Calculated properties

formula; space group; system; theory; remark; result; measured
Na4Pt6Ga7; Im-3m, #229; -; r²SCAN; -; E_f -0.5 eV per atom; -
LaIr2Ge2 (103); P4/nmm, #129; -; r²SCAN; -; workfunction 4.1 eV; -
Ru11HIO47; P1, #1; -; optB86b-vdW; -; cell volume per atom 15 Å³/atom; -
Ti2GeSeS4; P21/m, #11; -; HSE; -; cell volume per atom 24 Å³/atom; -
Ge17Se2; P21/m, #11; -; r2SCAN+rVV10; -; cell volume per atom 23 Å³/atom; -
TeF6; R-3, #148; -; r2SCAN+rVV10; -; "density 4.18 g/cm³; signed distance to the hull of all other phases (positive above) -593 meV/atom; cohesive energy 3.34 eV per atom"; TeF6 (phase not stated): density = 4.006 g/cm³ (82 K)
Zr6TaIn3C6Bi2; P3m1, #156; -; r2SCAN+rVV10; -; cell volume per atom 17 Å³/atom; -
ZnScAlO4; P2/m, #10; -; r²SCAN; -; cell volume per atom 11 Å³/atom; -
CoTaO4; I41md; -; r²SCAN; -; bulk elastic modulus 246 GPa; -
RbAg2AsS4; I-42m, #121; -; r²SCAN; -; "density 4.28 g/cm³; signed distance to the hull of all other phases (positive above) -8 meV/atom; cohesive energy 3.10 eV per atom"; -
ScNi6Si4; P-6m2; -; r²SCAN; -; magnetization M 0.0 μB per atom; -
A-type Dy2O3; -; -; r²SCAN; -; "weighted surface energy γ̄ (Wulff shape) 1.10 J m⁻²; fraction of the Wulff shape covered by the predominant {hkl} family 62 %; flatness of the minimum-surface-energy crystal shape 1.16; Wulff shape elongation 1; sphericity (Wulff construction) 0.90; energy of formation of a 5 nm nanocrystal -3.743 eV per atom"; -
ZrNiAsP; P4/nmm, #129; -; r²SCAN; -; E_f -0.9 eV per atom; -
Ca2NiRu2; R-3m, #166; -; GGA-PBEsol; -; "density 4.51 g/cm³; signed distance to the hull of all other phases (positive above) 237 meV/atom; DOS at the Fermi level 0.81 per eV per atom"; -
CuAl3PN5; C2221, #20; -; DD-RSH-CAM with spin-orbit coupling; -; offset of the lowest direct gap above the band gap calculated with DD-RSH-CAM 0.72 eV; -
Zr2Si2AsTe (001); P4mm, #99; -; the study of adsorption in HSE06 (starting from r2SCAN's structures); -; HSE06 adsorption energy of H -0.53 eV; -
AlGeS3; R-3, #148; -; HSE; -; calculated smallest direct gap 3.10 eV; -
W6OBr3Cl7; R32; (01-18) surface; r2SCAN+rVV10; -; ionization energy 5.0 eV; -
Mg5NiO6; Amm2; -; r2SCAN+U; -; "density 3.48 g/cm³; signed distance to the hull of all other phases (positive above) 94 meV/atom"; -
Co7Ni; P-6m2, #187; -; r²SCAN; -; "highest magnetic moment on any atom 1.93 Bohr magnetons; saturation magnetisation μ_0M_s 1.80 T; absolute value of the spin polarization at EF 66 %; energy change from FM to the most stable non-FM ordering 141 meV per magnetic atom"; -
AgGa5Se8; I-4, #82; -; r2SCAN+rVV10; -; cell volume per atom 24 Å³/atom; -
ZrN2; I4/mcm, #140; -; r²SCAN; -; cell volume per atom 10 Å³/atom; -
NiCuSb2; P-3m1, #164; -; r²SCAN; -; bulk elastic modulus 102 GPa; -
ScTa3C3 (010); Cmcm, #63; -; GGA-PBEsol; -; workfunction 3.8 eV; -
TmRhGe (210); Pnma, #62; -; r²SCAN; -; surface formation energy 1.5 J m⁻²; -
AcW4Mo2N9; Amm2, #38; -; r²SCAN; -; "density 10.72 g/cm³; signed distance to the hull of all other phases (positive above) -39 meV/atom; cohesive energy 6.40 eV per atom; DOS at the Fermi level 0.11 per eV per atom"; -
rock-salt TiN; -; single copper impurity atom; r²SCAN; -; "solution energy of Cu 1.72 eV; heat of solution of copper at its solubility limit 1.72 eV; ΔV per Cu atom 0.4 Å^3; enthalpy of solution at saturation relative to that from the pure element 0.00 eV"; -
Ba8BiZn4W3O24; Pm-3m, #221; neutral V_O center; r²SCAN; -; change in total cell magnetization due to one vacancy 0.00 Bohr magnetons; -
Sc3RhO6 (21-31); R-3, #148; -; r²SCAN; may be polar; surface formation energy 1.6 J m⁻²; -
KTi5O4; P63mc; -; r2SCAN+rVV10; -; E_f -2.3 eV per atom; -
Hg5Cd12SnSe6S12; Cm, #8; -; r2SCAN+rVV10; -; cell volume per atom 26 Å³/atom; -
Sr2LaAl3Sn2O12; I41/acd, #142; -; r2SCAN+rVV10; -; "shear modulus 78 GPa; E-modulus 200 GPa"; -